Calculated properties

Crystal & Space group & System & Theory & Remark & Result \\
\hline
otherwise Cl-covered Ge(001)-2×1 & - & band of the symmetric Si-H stretch of SiH3 bonded to Ge (one mode per cell) at the reacting site after the step SiH4(g) → SiH3* + H* (at the two atoms of one dimer (bare Ge and bare Ge)), 2.6 nm² cell & PBEsol & the product may have lower forms & band position (harmonic approximation) 2154 cm-1 \\
zinc-blende gallium arsenide & F$\bar{4}$3m & As vacancy next to Si at the As position (V$_{\mathrm{As}}$–Si$_{\mathrm{As}}$), charge +2, Cs symmetry, local vibrational mode: the highest of 3, mainly a stretch of Ga-Si & HSE06 at r2SCAN's lattice & - & harmonic vibrational frequency (64-site supercell, single k-point) 427 cm-1 \\
HZO & Pc & N at the O position next to N at the O position (N$_{\mathrm{O}}$–N$_{\mathrm{O}}$), polar orthorhombic phase, Hf and Zr in alternate (001) planes, charge +3, at a 3-fold site of O and a 4-fold site of O, C1 symmetry, local vibrational mode: the only one, mainly a stretch of N-N & r2SCAN & its lab check passed, but had no case like this & harmonic wavenumber ν̃ 1924 cm-1; vibrational frequency in the harmonic approximation with both defect N atoms labeled as ¹⁵N rather than ¹⁴N 1859 cm-1 \\
bare Al(111) & - & band of the rock of CH3 bonded to Si (mixed with the antisymmetric Si-C stretch of CH3 bonded to Si; the 2nd highest in wavenumber of 3 such; 2 modes per cell) at the reacting site after the step SiMe3(NMe2) → SiMe3* + NMe2*, 1.1 nm² cell & rev-vdW-DF2 & such values missed their lab check in r2SCAN+rVV10; the product may have lower forms & harmonic vibrational frequency (intensity-weighted average) 708 cm-1 \\
a-SiO$_2$ with 4.1 surface OH sites per nm² & - & band of the bend of OH bonded to Si (one mode per cell) at the reacting site after the step O-H* + O-Si(nPr)Cl2* → (O)2Si(nPr)Cl* + HCl (earlier: Si(nPr)Cl3 binds at O-H and loses Cl as HCl), 1.5 nm² cell & r2SCAN+rVV10 & such values missed their lab check in r2SCAN+rVV10; one small patch, and a learned potential made the glass; the product may have lower forms & band position (harmonic approximation) 883 cm-1 \\
β-Si3N4(0001) with 6.0 OH and 6.0 NH per nm² & - & band of the bend of NH bonded to two Si (mixed with the antisymmetric Si-N stretch of NH bonded to two Si; one mode per cell) at the reacting site after the step O-H* + Hf(NMe2)4 → O-Hf(NMe2)3* + HNMe2, 1.5 nm² cell & PBEsol & such values missed their lab check in r2SCAN+rVV10; the product may have lower forms & band position (harmonic approximation) 1132 cm-1 \\
uncovered (111) face of iridium & - & band of the umbrella of CH3 bonded to Al and Ir (one mode per cell) at the reacting site before the step Cl* + AlMe2* → AlMe2Cl (earlier: AlMe2Cl monomer dissociates at its bond to Cl), 1.0 nm² cell & PBEsol & such values missed their lab check in r2SCAN+rVV10 & band position (harmonic approximation) 1183 cm-1 \\
bare Ru(0001) & - & band of the rock of CH3 bonded to Pt (6 modes per cell) at the reacting site after the step Pt(MeCp)Me3 → C9H15Pt* + H* (Pt(MeCp)Me3 dissociates at a C-H bond of the ring's methyl), 1.0 nm² cell & r2SCAN+rVV10 & such values missed their lab check in r2SCAN+rVV10; the product may have lower forms & harmonic vibrational frequency (intensity-weighted average) 877 cm-1; harmonic wavenumber with deuterium substituted for hydrogen 660 cm-1 \\
MgO(111) with a bridging OH density of 13.1 nm⁻² & - & gain peak (mostly the O-H stretch of hydrogen-bonded OH bonded to three Mg; the lower in wavenumber of 2 such) in the infrared difference spectrum (after less before, reacting groups only, field normal to the surface, 20 cm-1 line width) of the step O-H* + Hf(NMe2)4 → O-Hf(NMe2)3* + HNMe2, 0.9 nm² cell & r2SCAN+rVV10 & such values missed their lab check in r2SCAN+rVV10; the product may have lower forms & band position (harmonic approximation) 3447 cm-1 \\
2H-WSe2 & P63/mmc & P on Se's site, 2H polytype, at the measured lattice, charge 0, C3v symmetry, local vibrational mode: the 2nd highest of 2, mainly a stretch of W-P, degenerate & RPBE & - & harmonic wavenumber ν̃ 341 cm-1 \\
otherwise H-covered Si(110) & - & band of the rock of CH3 bonded to Si (2 modes per cell) at the reacting site after the step SiH3CH3(g) → SiH3* + CH3* (at two bonded surface atoms (bare Si and bare Si)), 1.3 nm² cell & PBEsol & the product may have lower forms & harmonic vibrational frequency (intensity-weighted average) 746 cm-1 \\
wurtzite gallium nitride & - & interstitial Be next to Ca at the Ga position (Be$_{\mathrm{i}}$–Ca$_{\mathrm{Ga}}$), charge +1, C1 but nearly Cs symmetry, further mode above the host's phonon bands: the highest of 2, largest on an N with 3 Ga and 1 Ca as neighbours & r2SCAN & further local modes may be missing & harmonic wavenumber ν̃ 766 cm-1 \\
uncovered (110) face of molybdenum & - & band of the antisymmetric stretch of H bonded to Mo and Si (mixed with the symmetric stretch of H bonded to Mo and Si; one mode per cell) at the reacting site before the step SiH2* → SiH* + H* (earlier: SiH4 dissociates at its bond to H, then the fragment gives H to the face), 1.1 nm² cell & PBEsol & such values missed their lab check in r2SCAN+rVV10 & band position (harmonic approximation) 991 cm-1 \\
cubic indium phosphide & F$\bar{4}$3m & Si at the In position next to Be at the In position (Si$_{\mathrm{In}}$–Be$_{\mathrm{In}}$), charge 0, Cs symmetry, local vibrational mode: the 4th highest of 12 found about its light atoms, shared by the defect's Be and Si & r2SCAN & further local modes may be missing; the cell may be too small & harmonic wavenumber ν̃ 403 cm-1; harmonic vibrational frequency with silicon-30 substituted for the defect's silicon-28 atom 396 cm-1 \\
a-InGaZnO$_4$ with 6.9 surface OH sites per nm² & - & band of the skeletal bend at N bonded to two C and Si (the higher in wavenumber of 2 such; one mode per cell) at the reacting site before the step O-H* + O-SiH2(NEt2)* → (O)2SiH2* + HNEt2 (earlier: SiH2(NEt2)2 binds at O-H and loses NEt2 as HNEt2), 1.2 nm² cell & r2SCAN+rVV10 & such values missed their lab check in r2SCAN+rVV10; one small patch, and a learned potential made the glass & band position (harmonic approximation) 496 cm-1; harmonic wavenumber with deuterium substituted for hydrogen 445 cm-1 \\
aminated monoclinic HfO$_2$(001) with surface densities of 3.8 bridging NH$_2$/nm² and 3.8 bridging OH/nm² & - & band of the Hf-N stretch of NH bonded to two Hf and Mo (mixed with the antisymmetric Hf-O stretch of OH bonded to two Hf; bend of OH bonded to two Hf and Mo; one mode per cell) at the reacting site after the step N-H* + MoO2Cl2 → N-MoO2Cl* + HCl, 1.1 nm² cell & r2SCAN+rVV10 & such values missed their lab check in r2SCAN+rVV10; the product may have lower forms; less sure, as it couples to atoms that were held & band position (harmonic approximation) 611 cm-1 \\
sphalerite-type cadmium telluride & - & interstitial H next to In at the Cd position (H$_{\mathrm{i}}$–In$_{\mathrm{Cd}}$), charge 0, C3v symmetry, local vibrational mode: the 3rd highest of 3, mostly of atoms other than the defect's H, 2-fold degenerate & RPBE at r2SCAN's lattice & may lie within the host's longitudinal optical band & harmonic vibrational frequency (64-site supercell, single k-point) 167 cm-1 \\
4H-SiC(0001) slab with one OH adsorbed on every first-layer Si atom & - & band of the bend of OH bonded to Si (mixed with the symmetric N-C stretch of CH3 bonded to N; the 3rd highest in wavenumber of 4 such; one mode per cell) at the reacting site after the step O-H* + Hf(NMe2)4 → O-Hf(NMe2)3* + HNMe2, 1.0 nm² cell & r2SCAN+rVV10 & an idealized termination; the product may have lower forms & band position (harmonic approximation) 967 cm-1 \\
2H-WS2 & P63/mmc & N on S's site, 2H polytype, at the measured lattice, charge 0, C3v symmetry, local vibrational mode: the highest of 3 & r2SCAN & - & harmonic wavenumber ν̃ 615 cm-1; localised-mode wavenumber in the harmonic approximation for ¹⁵N rather than ¹⁴N on the defect's N site 596 cm-1 \\
clean (001) surface of Si$_{0.25}$Ge$_{0.75}$, 2×1-reconstructed & - & band of the Si-C stretch of CH3 bonded to Si (mixed with the wag of SiH2 bonded to C and Si; one mode per cell) at the reacting site after the step SiH3CH3(g) → SiH2CH3* + H* (at the two atoms of one dimer (bare Si and bare Si)), 2.5 nm² cell & PBEsol & the product may have lower forms & band position (harmonic approximation) 693 cm-1 \\
bare rutile TiO2(110) & - & band of the Mo-O stretch of O bonded to Mo (one mode per cell) at the reacting site after the step MoO2Cl2 → MoO2Cl* + Cl*, 1.1 nm² cell & PBEsol & such values missed their lab check in r2SCAN+rVV10; the product may have lower forms & band position (harmonic approximation) 1018 cm-1 \\
2H-molybdenum disulfide & - & O at the S position next to Nb at the Mo position (O$_{\mathrm{S}}$–Nb$_{\mathrm{Mo}}$), 2H polytype, at the measured lattice, charge -1, Cs symmetry, local vibrational mode: the highest of 4 & r2SCAN & - & harmonic wavenumber ν̃ 550 cm-1; harmonic wavenumber after ¹⁶O → ¹⁸O isotopic substitution of the defect's oxygen 524 cm-1 \\
β-Ga2O3 & C2/m & Be on Ga's site next to C on O's site, charge +1, at a 4-fold site of Ga, 4-fold site of Ga and a 3-fold site of O, C1 symmetry, local vibrational mode: the 2nd highest of 3, shared by the defect's Be and C & HSE06 at r2SCAN's lattice & its lab check passed, but had no case like this & harmonic wavenumber ν̃ 1092 cm-1 \\
baddeleyite (zirconia) & - & Si at the Zr position next to Ga at the Zr position (Si$_{\mathrm{Zr}}$–Ga$_{\mathrm{Zr}}$), charge -1, C1 symmetry, local vibrational mode: the highest of 3 & HSE06 at r2SCAN's lattice & its lab check passed, but had no case like this & harmonic wavenumber ν̃ 899 cm-1 \\